Simulation summary

Calculations on Ti(HBr)(NH)Br adsorbed on TiN(100) exposing both N and Ti atoms with rev-vdW-DF2 (remark: this method missed its lab check) yield a formation energy (against Ti(s), HBr(g), NH3(g) and H2(g)) of -2.95 eV. Calculations on CH3C(O)CHCHCHCH adsorbed on Ru(0001) with RPBE//rev-vdW-DF2 (remark: the same calculation in rev-vdW-DF2 missed its lab check) yield a formation energy (against CH4(g), H2O(g) and H2(g)) of 7.03 eV. Calculations on a single Cl-for-O substitution in an amorphous oxide with cation composition In:Ga:Zn = 5:1:6 (relative to half a molecule each of Cl2 and O2, electron chemical potential at the CBM, O site with original nearest neighbours Zn at 1.90, 1.93 Å and In at 2.09 Å) with HISS (remark: a learned potential made the glass; not checked against measurements; one site in one model; includes a lasting rearrangement of the glass) yield a formation energy (charge +1) of 1.35 eV. Calculations on oxygen vacancy in amorphous In–Ga–Zn–O (In:Ga:Zn = 10:1:1) (averaged over 3 sites whose O site has 3 In and 1 Zn neighbours, Fermi energy at the CBM, μ taken from ½O2) with HSE06 (remark: a learned potential made the glass; not checked against measurements) yield a formation energy (charge +2) of 1.48 eV. Calculations on a single F-for-O substitution in amorphous-phase Ga2O3 (relative to half a molecule each of F2 and O2, electron chemical potential at the CBM, O site originally bonded to Ga at 1.86, 1.89 and 1.96 Å) with r²SCAN (remark: a learned potential made the glass; not checked against measurements; one site in one model) yield a formation energy (charge +1) of 0.09 eV. With HSE06, we obtain for a single F-for-O substitution in an amorphous oxide with cation composition In:Ga:Zn = 2:1:2 (O site originally coordinated by two Zn (2.03, 2.08 Å) and two In (2.11, 2.25 Å), Fermi level at the CBM, relative to ½F2 and ½O2) (remark: a learned potential made the glass; not checked against measurements; one site in one model) a formation energy (charge -1) of 0.14 eV. With HISS, we obtain for H interstitial near the amorphous ZrO2/amorphous Al2O3 interface (1.7 Å inside a-Al2O3 from interface 1, coordinated by 1 O (q = +1) or 1 Al (q = -1), EF = EV of a-ZrO2, H2 molecule reference) (remark: one site in one model; not checked against measurements) a formation energy (charge +1) of -3.84 eV and a formation energy (charge -1) of 4.94 eV. With r²SCAN+rVV10//rev-vdW-DF2, we obtain for HCO adsorbed on the Si-terminated C54 TiSi2(111) surface (remark: the same calculation in rev-vdW-DF2 missed its lab check; some starts fell apart, so it may be short-lived) a formation energy (against CH4(g), H2O(g) and H2(g)) of 1.52 eV. Calculations on F_i defect in amorphous In-Ga-Zn oxide, cation ratio In:Ga:Zn = 1:3:6 (site where it relaxes to a fluoride ion in charge state -1, F coordinated to two Ga atoms at 1.91 and 2.02 Å, EF at the CBM, relative to ½F2) with HSE06 (relaxed in HSE06) (remark: a learned potential made the glass; not checked against measurements; one site in one model) yield a formation energy (charge -1) of -3.42 eV. With HSE06, we obtain for interstitial Cl in amorphous Ga-Zn oxide (Ga:Zn = 5:1) (at a site where it rests at charge -1 as a chloride ion, with Cl bonded to Ga at 2.42 Å, Zn at 2.52 Å, Fermi level at the conduction band minimum, against ½Cl2) (remark: a learned potential made the glass; not checked against measurements; one site in one model) a formation energy (charge -1) of -0.89 eV. Calculations on CH3CH2C(O)CHCCHCH on Ir(211) with optB88-vdW//rev-vdW-DF2 (remark: the same calculation in rev-vdW-DF2 missed its lab check) yield a formation energy (against CH4(g), H2O(g) and H2(g)) of 5.12 eV. With optB88-vdW//rev-vdW-DF2, we obtain for CH2C(O)CHC(CH)O adsorbed on Rh(111) precovered with 6.0 O per nm² (1.01 nm² cell) (remark: the same calculation in rev-vdW-DF2 missed its lab check on clean surfaces) a formation energy (against CH4(g), H2O(g) and H2(g)) of 6.51 eV and a change in adsorption energy from the clean surface (positive if weaker) of 1.04 eV. Calculations on Cl interstitial in low-density amorphous InGaZnO4 (5.53 g/cm³) (mean over sites, EF = E_CBM, vs. ½Cl2) with r²SCAN (remark: a learned potential made the glass; not checked against measurements) yield a formation energy (charge -1) of -1.17 eV. Calculations on a single N-for-O substitution in an amorphous oxide with cation composition In:Ga:Zn = 3:1:1 (relative to half a molecule each of N2 and O2, electron chemical potential at the CBM, O site originally bonded to In at 2.06, 2.06 and 2.17 Å) with HSE06 (relaxed in HSE06) (remark: a learned potential made the glass; not checked against measurements, and a related check on crystals missed; one site in one model) yield a formation energy (charge +1) of 4.86 eV, a formation energy (charge 0) of 4.26 eV and a formation energy (charge -1) of 3.77 eV. Calculations on nitrogen vacancy near the SiO2/GaN(1-100) interface (4.4 Å into the GaN from interface 2, at a site bonded to 4 Ga, Fermi level at the VBM of GaN, against N2 molecules) with r²SCAN (remark: one site in one model; not checked against measurements) yield a formation energy (charge +3) of 2.21 eV, a formation energy (charge +2) of 2.02 eV, a formation energy (charge +1) of 1.84 eV, a formation energy (charge 0) of 4.16 eV and a formation energy (charge -1) of 6.72 eV. Calculations on Cl_i defect in amorphous In-Ga-Zn oxide, cation ratio In:Ga:Zn = 1:4:1 (site where it sits as a chloride ion in charge state -1, Cl bonded to Ga at 2.32 Å and In at 2.61 Å, EF at the CBM, relative to ½Cl2) with r²SCAN (remark: a learned potential made the glass; not checked against measurements; one site in one model; includes a lasting rearrangement of the glass) yield a formation energy (charge -1) of -1.81 eV. With rev-vdW-DF2, we obtain for CH3C(C)NH2 on Co(0001) (remark: this method missed its lab check) a formation energy (against CH4(g), NH3(g) and H2(g)) of 2.52 eV. Calculations on CN adsorbed on Si-terminated NbSi2(10-12) with r²SCAN+rVV10//rev-vdW-DF2 (remark: the same calculation in rev-vdW-DF2 missed its lab check) yield a formation energy (against CH4(g), NH3(g) and H2(g)) of 2.22 eV. Calculations on one N atom replacing one O atom in amorphous In-Ga oxide (In:Ga atomic ratio 1:1) (relative to half a molecule each of N2 and O2, electron chemical potential at the CBM, O site with original nearest neighbours Ga at 1.84, 1.84 Å and In at 2.18 Å) with DD-PBE0 (remark: a learned potential made the glass; not checked against measurements, and a related check on crystals missed; a single hole may be bound too weakly; one site in one model) yield a formation energy (charge 0) of 4.54 eV. With optB88-vdW//rev-vdW-DF2, we obtain for SiN adspecies on the Si termination of NiSi2(111) (remark: the same calculation in rev-vdW-DF2 missed its lab check) a formation energy (against NH3(g), SiH4(g) and H2(g)) of 0.49 eV. With HISS, we obtain for one F atom replacing one O atom in amorphous In-Zn oxide (In:Zn atomic ratio 1:5) (where the host O had bonds of 1.98 Å to Zn and 2.09 and 2.10 Å to In, Fermi level at the bottom of the conduction band, with respect to 1/2 F2 and 1/2 O2) (remark: a learned potential made the glass; not checked against measurements; one site in one model) a formation energy (charge +1) of -1.27 eV. Calculations on Al(CH3CH(CH2)CH3)F/RhAl(110) (Al/Rh termination) with optB88-vdW//rev-vdW-DF2 (remark: the same calculation in rev-vdW-DF2 missed its lab check) yield a formation energy (against Al(s), CH4(g), HF(g) and H2(g)) of -0.93 eV. Calculations on H adatom on Co/Si-terminated CoSi(100) with RPBE//rev-vdW-DF2 (remark: the same calculation in rev-vdW-DF2 missed its lab check) yield a formation energy (against H2(g)) of -0.12 eV. Calculations on Ru(CH2C(CH)CH2)(CO)3 on Al-terminated RuAl(100) with r²SCAN+rVV10//rev-vdW-DF2 (remark: the same calculation in rev-vdW-DF2 missed its lab check) yield a formation energy (against Ru(s), CH4(g), H2O(g) and H2(g)) of 8.99 eV.